At the r²SCAN level, SrCuNpO5 (P-1) shows an electron DOS effective mass of 3.5 m_0, an effective DOS Nc (T = 300 K) of 1.6e+20 per cm³, an energy separation to the next conduction band of the same spin of 0.24 eV, an energy of the opposite-spin conduction band minimum above the CBM of 1.28 eV, a valence-band density-of-states effective mass of 25 m_0 and a hole effective density of states (Nv) at 300 K of 3e+21 per cm³.

At the r²SCAN level, MgPd6Sb2 (C2/m) shows an unscreened Drude plasma energy of 5.09 eV, a minimum unscreened ħω_p over polarizations of 4.46 eV, a negative of the ratio of the real to the imaginary part of the permittivity at 633 nm of 0.44, a solar energy absorption of an opaque layer of 38 %, a visible light transmittance of a 10 nm film of 36 % and a width of the hyperbolic region of 0.00 eV.